Simulation summary

compound  system  functional  remark  result
α-cristobalite SiO2(101) surface with 4.9 single silanol groups per nm²  band of the rock of CH3 bonded to Si (the 3rd highest in wavenumber of 3 such; one mode per cell) at the reacting site before the step O-SiMe3* + [AlMe2(OiPr)]2 → O-Al2Me3(OiPr)2* + SiMe4 (earlier: SiMe3(NMe2) binds at O-H and loses NMe2 as HNMe2), 1.6 nm² per periodic cell  DFT-PBEsol  not checked against measurements; less sure, as it couples to atoms that were held; rough, from few k-points  integrated IR absorption intensity per cell, summed over both in-plane polarisations 9.1 km/mol
β-Si3N4(0001) with 6.0 OH and 6.0 NH per nm²  band of the bend of OH bonded to Si (3 modes per cell) at the reacting site before the step O-H* + HfCl4 → O-HfCl3* + HCl, 1.5 nm² cell  DFT-PBEsol  not checked against measurements  IR band intensity per simulation cell (electric field along the surface normal) 78 km/mol
a-InGaZnO4 surface at a coverage of 6.9 OH/nm²  band of the bend of OH bonded to Ga and In (the higher in wavenumber of 2 such; one mode per cell) at the reacting site before the step O-MoO2Cl* + H2O → O-MoO2(OH)* + HCl (earlier: MoO2Cl2 binds at O-H and loses Cl as HCl), 1.2 nm² per periodic cell  DFT-PBEsol  not checked against measurements; one small patch, and a learned potential made the glass  IR band intensity per simulation cell (electric field along the surface normal) 0.2 km/mol
Ru(0001) covered by a quarter monolayer of hcp-hollow O in a (2×2) structure  band of the C-C stretch of CH bonded to two C and Ru (mixed with the bend of CH bonded to two C and Ru; the highest in wavenumber of 4 such; 2 modes per cell) at the reacting site after the step RuCp2 → Ru(C5H5)* + C5H5*, 1.0 nm² per periodic cell  DFT-PBEsol  not checked against measurements; the product may have lower forms  IR band intensity per simulation cell (electric field along the surface normal) 0.0 km/mol
Mo(110), with half a layer of O in threefold hollows (2×1)  band of the rock of NH2 bonded to two Mo (mixed with the twist of NH2 bonded to two Mo; the higher in wavenumber of 2 such; one mode per cell) at the reacting site after the step NH3 → NH2* + H* (NH3 dissociates at a bond to H), 1.1 nm² cell  DFT-PBEsol  not checked against measurements; the product may have lower forms  IR band intensity per simulation cell (electric field along the surface normal) 0.0 km/mol
hydroxylated monoclinic HfO2(-111), with 2.3 terminal OH and 2.3 bridging OH per nm²  band of the O-H stretch of hydrogen-bonded OH bonded to two Hf (2 modes per cell) at the reacting site before the step O-H* + MoF6 → O-MoF5* + HF, 1.3 nm² cell  rev-vdW-DF2  not checked against measurements; other bonds also changed, which the equation doesn't show  IR band intensity per simulation cell (electric field along the surface normal) 73 km/mol
Ge(100)-(2×1), with one SH and one H on each dimer, and every SH on the same side of the row  band of the rock of CH3 bonded to Si (mixed with the antisymmetric Si-C stretch of CH3 bonded to Si; the 3rd highest in wavenumber of 3 such; 3 modes per cell) at the reacting site after the step S-H* + SiMe3(NMe2) → S-SiMe3* + HNMe2, 1.3 nm² cell  DFT-PBEsol  not checked against measurements; the product may have lower forms  IR band intensity per simulation cell (electric field along the surface normal) 0.0 km/mol
clean Si(001)-(2×1) surface  band of the Si-H stretch of SiH2 bonded to Cl and Ge (2 modes per cell) at the reacting site after the step SiH3Cl(g) → SiH2Cl* + H* (at the two atoms of one dimer (bare Si and bare Ge)), 2.4 nm² per periodic cell  r2SCAN+rVV10  not checked against measurements; the product may have lower forms  IR band intensity per simulation cell (electric field along the surface normal) 27 km/mol
bare Al(111)  band of the Mo-F stretch of F bonded to Al and Mo (the 3rd highest in wavenumber of 3 such; one mode per cell) at the reacting site after the step MoF6 → MoF5* + F*, 1.1 nm² cell  rev-vdW-DF2  not checked against measurements; the product may have lower forms  IR band intensity per simulation cell (electric field along the surface normal) 1.1 km/mol